DFT results

We ran LDA on AgAuN4Te2 (space group P-1) and found that its calculated bandgap energy is 0.46 eV.

When monoclinic GeZr2O6 (space group #8) (on the lattice of HfZr2O6) is calculated with BLYP, the calculated bandgap energy is 2.31 eV.